Calculated properties

## AlSc₂YN₄ (space group #8), biaxially strained by +1.5% in the (100) plane
r2SCAN results
hole conductivity effective mass (directional harmonic mean): 0.470 m₀
strain-induced change in total energy: 6.537 meV atom⁻¹
mean in-plane stress σ∥ (positive = tensile): 6.135 GPa